Computed values

* Mn3Ga4 (C2/m, monoclinic): r2SCAN electronic density of states at the Fermi level N(EF) 0.41 per eV per atom
* K3AgAu2Cl9 (P-3m1, trigonal): r2SCAN+rVV10 electronic density of states at the Fermi level N(EF) 0.15 per eV per atom
* CeY2Pb7 (Cmmm, orthorhombic): r2SCAN electronic density of states at the Fermi level N(EF) 0.56 per eV per atom
* Ba6Y3Cu6Co3O22 (P2/m, monoclinic): r2SCAN+U electronic density of states at the Fermi level N(EF) 0.093 per eV per atom